Computed values

We ran LAK on Hf3SiO8 (Immm) (-2.25% biaxial strain in the (100) plane, other dimensions held) and found that its calculated band gap is 3.52 eV.

When CdCoSe2 (No. 160) is calculated with r²SCAN, the calculated band gap is 0.00 eV.

We ran HSE06@PBE on In4GaAl3N8 (Cm) and found that its calculated band gap is 1.73 eV.

We ran LDA on ordered Hf0.2Zr0.8N (No. 166) (-1% biaxial strain in the (0001) plane) and found that its calculated band gap is 0.00 eV.

We ran MS2 on GaB2N2P (No. 156) and found that its calculated band gap is 1.18 eV.

When AuCu5Cl6 (No. 146) is calculated with GFN1-xTB (tight binding), the calculated band gap is 0.98 eV.

When Ga4Al2P5As (No. 8) (-1% biaxial strain in the (001) plane) is calculated with GW (G₀W₀@PBE), the calculated band gap is 2.05 eV.

We ran AM05 on AlN (aluminium nitride) (+2.25% shear strain between [0001] and [1-100]) and found that its calculated band gap is 4.21 eV. Experiment gives unstrained AlN (wurtzite, P63mc) a band gap of 6.2 eV (300 K, direct).